## L12 TiAl3 in Pm-3m
rSCAN results
density of states within about 0.2 eV of the Fermi level: 0.550 states/eV per atom
mean Fermi velocity: 5.417 10⁵ m/s

## Mg$_{5}$RhCu in #123, on the lattice of Mg5RhAg
LDA results
density of states within about 0.2 eV of the Fermi level: 0.424 states/eV per atom

## Mn$_{4}$Pt$_{2}$CuAg in #21, +3% biaxial strain in the (001) plane
r2SCAN results
density of states within about 0.2 eV of the Fermi level: 0.349 states/eV per atom
largest spin moment on one atom: 3.859 μB

## PtAlIn in #129, +2.25% uniaxial strain along [100], other dimensions held
LDA results
density of states within about 0.2 eV of the Fermi level: 0.396 states/eV per atom

## RhCo$_{3}$O in #221
r2SCAN results
density of states within about 0.2 eV of the Fermi level: 1.024 states/eV per atom
spin polarisation near the Fermi level: -80.76 %
largest spin moment on one atom: 1.865 μB

## Ag$_{2}$CeN$_{2}$ in #164
LDA results
density of states within about 0.2 eV of the Fermi level: 0.200 states/eV per atom

## CeZnIn in #194
r2SCAN results
remark: doubtful: it relaxed to a cell whose proportions differ from the given one's by over 8%
density of states within about 0.2 eV of the Fermi level: 2.518 states/eV per atom
spin polarisation near the Fermi level: 82.29 %
largest spin moment on one atom: 0.813 μB

## BaAg$_{2}$ZnPb in #44
rev-vdW-DF2 results
density of states within about 0.2 eV of the Fermi level: 0.394 states/eV per atom

## TiTa2Ge6 in C222, +2.4% uniaxial strain along [001], other dimensions held
BEEF-vdW results
density of states within about 0.2 eV of the Fermi level: 0.308 states/eV per atom
uniaxial stress, positive in tension: 7.719 GPa

## Hf$_{4}$ZrRh in #123, +0.5% uniaxial strain along [001]
r2SCAN results
density of states within about 0.2 eV of the Fermi level: 0.923 states/eV per atom
energy relative to the unstrained cell: 0.045 meV/atom
uniaxial stress, positive in tension: 0.382 GPa

## ZrSi$_{3}$C$_{2}$Ge$_{2}$ in #115
GFN1-xTB (tight binding) results
remark: doubtful: it relaxed to a cell whose proportions differ from the given one's by over 8%
density of states within about 0.2 eV of the Fermi level: 0.601 states/eV per atom

## Cu3Au-type PdCu$_{3}$, -1% uniaxial strain along [111]
WC results
density of states within about 0.2 eV of the Fermi level: 0.378 states/eV per atom
mean Fermi velocity: 6.872 10⁵ m/s
energy relative to the unstrained cell: 0.838 meV/atom
uniaxial stress, positive in tension: -2.216 GPa